According to HSE, a H_i center in monoclinic ZnCu2GeTe3S (Cm) has a trap level Et − Ev (0/+) of 0.46 eV and a trap depth Ec − Et (0/+) of 0.02 eV.
According to HSE, the (010) face of monoclinic BaF4 (P21/m) (outermost layer BaF4, subsurface BaF4, from the bulk band edges) has an ionisation energy of 8.56 eV.